formula; symmetry; functional; formation energy from the elements [eV per atom]
CuSrSi; #109; r2SCAN+SOC; -0.35